Computed values

| formula | symmetry | method | remark | result |
|---|---|---|---|---|
| CdZrH6 | R-3m, no. 166 | LAK | - | electronic density of states near the Fermi level (within about 0.2 eV) 0.052 states/eV per atom |
| CdCoO2 | P-4m2, no. 115 | SevenNet-l3i5 (machine-learned potential) | not the ground state; without LO-TO splitting | top zone-centre optical mode 435 cm-1 |